First-principles data

Pb5Bi2Po2S6 in P-3m1
functional: r2SCAN+rVV10
distance between the nearest lead and sulfur atoms: 2.97 Å
distance between the nearest bismuth and sulfur atoms: 3.01 Å
distance between the nearest bismuth and polonium atoms: 3.09 Å